Simulation summary

Q: What does r2SCAN+rVV10 give for ordered Rb$_{0.5}$Na$_{0.5}$AgCl$_{2}$ (space group I222)?
A: The effective electron mass in the a direction is 0.47 m_e, the electron effective mass m$_{e}$* along the b direction is 0.52 m_e and the electron m* (∥ c) is 0.90 m_e.

Q: What does r2SCAN+rVV10 give for TbNdCs$_{2}$S$_{4}$ (space group P$\bar{3}$m1)?
A: The in-plane (ab) electron effective mass is 0.49 m_e and the electron m* (∥ c) is 0.73 m_e.

Task: estimate the r2SCAN+rVV10 result for Fr3RhCl6 (space group C2/m).
Answer: electron effective mass along a direction 19° from the reciprocal axis c* 1.1 m_e, effective mass of electrons at an angle of 19° to the crystallographic a axis 1.3 m_e and electron effective mass m$_{e}$* along the b direction 1.4 m_e

Task: estimate the r2SCAN+rVV10 result for Cs3Pb2I2Cl5 (space group I4/mmm).
Answer: in-plane (ab) electron effective mass 0.29 m_e and electron m* (∥ c) 3.7 m_e